Calculations on A15 Mo₃Sn with GGA-PBEsol yield a Poisson's ratio (Hill) of 0.295, a longitudinal acoustic velocity (polycrystalline average) of 6.081 km s⁻¹, a polycrystalline transverse sound velocity of 3.279 km s⁻¹ and an elastic Debye temperature θD of 430.2 K.
Calculations on SrPtPb (space group P6̄m2) with MACE-MPA-0 (machine-learned potential) yield a bulk modulus K of 46 GPa.
Calculations on Mg₂Sc₂Nb (space group I4/mmm) with OFR2 yield a formation energy from the elements of 0.02 eV/atom.
Calculations on scheelite-type LuVO₄ (+1.6% equibiaxial strain in (001), other strain components zero) with HSE06 yield a computed direct band gap of 4.267 eV, a reciprocal of the direction-averaged inverse hole effective mass of 2.458 m0, an E_strained − E_unstrained of 6.699 meV/atom and an average in-plane stress (tensile positive) of 5.850 GPa. Experimentally, unstrained LuVO4 (I41/amd) has a band gap of 3.8 eV (single crystal).